## zinc-blende GaAs [F-43m], Ti on Ga's site, charge -1, spin 1, about Td symmetry, nucleus: As with 3 Ga at 2.42 to 2.43 Å and 1 Ti at 2.54 Å, 2.54 Å from the atom with the most spin, mean of 4 alike
r2SCAN on HSE06 geometries results
remark: the isotropic part lacks core polarization; in a test radical the isotropic part was over 25% off the all-electron value
⁷⁵As isotropic hyperfine coupling constant a_iso: -41.5 MHz
⁷⁵As anisotropic hyperfine constant b (A∥ = a + 2b): -2.25 MHz